We ran r2SCAN meta-GGA on intermetallic FeCoPdNi (space group Pmmm, orthorhombic) (+1.5% biaxial strain in the (100) plane) and found that its computed band gap is 0.00 eV.
When KW3O9 (potassium tungsten oxide) (space group P6mm, hexagonal) is calculated with DFT-LDA (remark: doubtful: it includes the strain energy of another functional's geometry), the energy of formation is -2.59 eV/atom.